Calculated properties

Formula & Symmetry & Case & expt. & Method & Theoretical E$_{g}$ [eV] \\
\hline
HfPd2Ag & P4/mmm & - & - & HSE & 0.00 \\
triclinic Y$_{2}$Sc$_{2}$Ag$_{7}$Hg & P1, #1 & - & - & r²SCAN & 0.00 \\
tetragonal Pt$_{2}$AuGa$_{2}$ & P4/mbm, #127 & - & - & r²SCAN & 0.00 \\
L12 NbRu$_{3}$ & Pm$\bar{3}$m, #221 & (311) facet, 3.5 Å film & bulk NbRu3 (phase not stated): band gap 0 eV (a metal, no gap) & HSE & 0.00 \\
Rh2Sn & Pnma & (110) surface, 10.0 Å film & - & GGA-PBEsol & 0.00 \\
tetragonal ZrTe & P4/nmm, #129 & - & - & HSE06+D3(BJ) & 0.00 \\
trigonal Cs$_{2}$LiIrBr$_{6}$ & P$\bar{3}$m1, #164 & - & - & rSCAN & 2.12 \\
triclinic GaSeTe & P1, #1 & - & - & GGA-PBEsol & 0.56 \\
monoclinic Sc$_{2}$Mn$_{2}$Ga$_{2}$C & C2/m, #12 & (100) facet, 4.3 Å film & - & HSE & 0.00 \\
orthorhombic PtAg & Pmmn, #59 & (010) facet, 11.8 Å film & - & GGA-PBEsol & 0.00 \\
tetragonal Mg$_{4}$RhNi & P4/mmm, #123 & - & - & TM & 0.00 \\
monoclinic Ca$_{4}$Zn$_{2}$Cd$_{2}$AsP$_{3}$ & Pm, #6 & - & - & HSE & 1.32 \\
tetragonal Au$_{2}$Ag$_{2}$SnBi & I4mm, #107 & (100) facet, 6.2 Å film & - & r2SCAN+SOC & 0.00 \\
trigonal InAl$_{3}$As$_{4}$ & P3m1, #156 & - & - & HSE & 1.92 \\
Cd4ZnSTe2Se2 & C2 & - & - & HSE & 1.42 \\
orthorhombic Sc$_{4}$Pt$_{3}$Ge & Pmm2, #25 & - & - & r2SCAN+rVV10 & 0.00 \\